Calculated properties

* reaction Ni(dmap)2(g) + 3 SiH2Cl2(g) → NiSi2(s) + CH3N(CH3)CH2C(CH3)O(g) + CH3CHCH2(g) + CH3NCH2(g) + SiCl2(g) + H2(g) + 4 HCl(g) + H2O(g), dmap: 1-dimethylamino-2-propoxide: ωB97M-V with measured sublimation enthalpies and rev-vdW-DF2's formation energy of the solid (remark: this method missed its lab check) ΔHr at 298 K 4.42 eV
* reaction Mo(N(CH3)2)4(g) + 4 BH3(g) → Mo(s) + 4 BH2N(CH3)2(g) + 2 H2(g): CCSD(T) with measured sublimation enthalpies ΔHr at 298 K -8.63 eV